orthorhombic Cu2Zn4Si2O9 (Cmc21) / the study of doping limits (r2SCAN, against HSE06's band edges) / p-type doping limit above the valence-band top -0.57 eV / n-type doping limit below the conduction-band bottom 1.06 eV